We ran a mean-field microkinetic model on optB88-vdW//rev-vdW-DF2 (worse than guessing on published processes) on thermal ALD of Ir on Ir(111) from IrCp(CO)2, then chd (doses: 10 Pa for 2 s then 100 Pa for 10 s, with 5 s purges, chd: 1,3-cyclohexadiene) (remark: this model missed its lab check; the precursor already loosens a ligand as it lands; the model has no sink for the precursor's carbon, so any that stays limits growth; no growth of Ir; that may be false, as this functional puts deposition too far uphill) and found that its net areal density of Ir atoms added per cycle at 100 °C is 0.00 atoms/nm² and its net areal density of Ir atoms added per cycle at 200 °C is 0.00 atoms/nm².

When thermal ALD of IrSi on Si-terminated IrSi(011) (axes b < a < c) from Ir(CH2CHCH2)(CO)3, then SiH2Cl2 (doses: 10 Pa for 2 s then 100 Pa for 10 s, with 5 s purges) is calculated with a mean-field microkinetic model on optB88-vdW//rev-vdW-DF2 (worse than guessing on published processes) (remark: this model missed its lab check; growth from the precursor alone may be false; the model has no sink for the precursor's carbon, so any that stays limits growth; no growth of IrSi; that may be false, as this functional puts deposition too far uphill), the net areal density of Ir atoms added per cycle at 100 °C is 0.00 atoms/nm² and the net areal density of Si atoms added per cycle at 100 °C is 0.00 atoms/nm².